Calculations on gaseous TiEt with PBE0-D3(BJ) (remark: a ground state's spin is unsure) yield an energy of the doublet relative to the quartet of 42.9 kJ/mol. With ωB97M-V//ωB97X-D3(BJ), we obtain for gaseous Co(SiH2Cl)Cl an energy of the doublet relative to the quartet of 21.1 kJ/mol. With ωB97M(2)//PBE0-D3(BJ), we obtain for gaseous Co(hfac)2 (hfac: hexafluoroacetylacetonato) an energy of the doublet relative to the quartet of 10.3 kJ/mol. Calculations on gaseous Co(guan)2 (guan: N,N'-diisopropyl-2-dimethylamidoguanidinato) with r2SCAN-D4//PBE0-D3(BJ) (remark: a ground state's spin is unsure) yield an energy of the doublet relative to the quartet of 13.2 kJ/mol. With PW6B95-D3(BJ)//ωB97X-D3(BJ), we obtain for gaseous Ir(CH3O)F5 (remark: the doublet is spin-contaminated, so the true gap may be twice this; strong spin-orbit coupling is left out) an energy of the doublet relative to the quartet of 33.3 kJ/mol. Calculations on gaseous Co(NH2NH)Cl with PW6B95-D3(BJ)//ωB97X-D3(BJ) yield an energy of the doublet relative to the quartet of 35.8 kJ/mol. Calculations on gaseous Mo(Me-amd)3 (Me-amd: N,N'-dimethylacetamidinato) with r2SCAN-D4//PBE0-D3(BJ) yield an energy of the doublet relative to the quartet of 51.0 kJ/mol. Calculations on gaseous IrF5I with ωB97M-V//ωB97X-D3(BJ) (remark: the doublet is spin-contaminated, so the true gap may be twice this; strong spin-orbit coupling is left out) yield an energy of the doublet relative to the quartet of 4.7 kJ/mol.